DFT-HSE06 predicts that Sn substituting for Nb (next to 7 Mo and 1 Nb) in cubic Nb₉Mo₇ (Pm3̄m) (1 of 18 replaced) has an average DOS within approximately ±0.4 eV of the Fermi level of 0.634 states/eV per atom.
DFT-PBEsol gives F substituting for O in cubic copper(II) aluminate (CuAl₂O₄) (Fd3̄m) (1 of 16 replaced) an average DOS within approximately ±0.4 eV of the Fermi level of 0.449 states/eV per atom, an electron spin polarization in an energy window around EF of -70.38 %, a net magnetic moment of the simulation cell (spin only) of 3 μ_B and a largest local spin magnetic moment μ_spin of 0.555 μ_B.
HSEsol predicts that a neutral La antisite on the Ba site in tetragonal BaLaO (P4/nmm) (24 atoms/cell) has an average DOS within approximately ±0.4 eV of the Fermi level of 0.918 states/eV per atom.
mBEEF gives Ca substituting for Mg in tetragonal Mg₂In₉Bi (P4/mmm) (1 of 4 replaced) an average DOS within approximately ±0.4 eV of the Fermi level of 0.428 states/eV per atom.